Computed values

missing nitrogen atom with 2 added fluorine atoms near the GaN(0001)/Al2SiO5 interface, 1.5 Å into the GaN from interface 1, the Ga face, (0001), of GaN against Al2SiO5 | HSE06 hybrid DFT (remark: one site in one model; the defect moves or rebonds away from this site; includes a wider rearrangement of the stack; not checked against measurements) | binding energy (positive if bound) relative to 2 separate atoms of interstitial F 5.1 Å into the GaN (Fermi level at the VBM of GaN): 6.32 eV | binding energy (positive if bound) relative to 2 separate atoms of interstitial F 5.1 Å into the GaN (Fermi level at mid-gap of GaN): 6.32 eV